DFT results

We ran HSE06 hybrid DFT on a neutral Au-on-In antisite (site 2 of 3) in Pd4AuIn3 (P4/mmm) (32-atom cell, from the pure elements) (remark: doubtful: it includes the strain energy of another functional's geometry) and found that its E_form is 0.88 eV. When a neutral missing lead atom (site 1 of 2) in ordered PbHf0.5Ti0.5O3 (Cm) (30-atom cell, from the pure elements) is calculated with r2SCAN meta-GGA, the E_form is 5.14 eV. When a neutral In-on-Rh antisite in Y3Rh2AuIn3 (P31m) (27-atom cell, from the pure elements) is calculated with r2SCAN meta-GGA, the E_form is 0.56 eV. We ran DFT (PBEsol) on a neutral Zn vacancy in Hf3AuCu2Zn3 (P31m) (27-atom cell, from the pure elements) and found that its E_form is 2.12 eV. We ran DFT (PBEsol) on a neutral Se interstitial in Sc2Se3 (P-31c) (40-atom cell, Se-rich) and found that its E_form is 1.29 eV. We ran r2SCAN+D4 on a neutral iodine-on-bromine antisite (2-fold site) in Zn3AsBr2I (Pm) (28-atom cell, from the pure elements) and found that its E_form is 0.45 eV. When a neutral Mn-on-V antisite (8-fold site) in V3WMn4 (Pmmm) (32-atom cell, from the pure elements) is calculated with MACE-MPA-0 (machine-learned potential), the E_form is 0.70 eV. We ran DFT (PBEsol) on a neutral cobalt-on-rhodium antisite (next to 6 La and 1 Pt) in PtCoRh2La6 (R3) (30-atom cell, from the pure elements) and found that its E_form is 1.35 eV. When a neutral missing silicon atom (site 6 of 13) in ordered Sn0.1875Si0.8125 (Cm) (48-atom cell, Si-rich) is calculated with HSE06 hybrid DFT (remark: doubtful: it includes the strain energy of another functional's geometry), the E_form is 1.79 eV. We ran MS1 on a neutral sulfur-on-selenium antisite in ordered Cd0.5Hg0.5S0.5Se0.5 (Pmn21) (32-atom cell, from the pure elements) (remark: doubtful: it includes the strain energy of another functional's geometry) and found that its E_form is -0.03 eV. When a neutral copper-on-gold antisite (next to 1 Cu, 1 Ni and 6 Sn) in Sn6CuAu3Ni2 (P-3m1) (36-atom cell, from the pure elements) is calculated with AM05 (remark: doubtful: it includes the strain energy of another functional's geometry), the E_form is 0.56 eV. When a neutral missing barium atom (9-fold site) in Sc2Ba3O7 (I4/mmm) (60-atom cell, from the pure elements) is calculated with r2SCAN+SOC (remark: doubtful: a missing or small moment may come from starting with too little spin, or none), the E_form is 9.47 eV.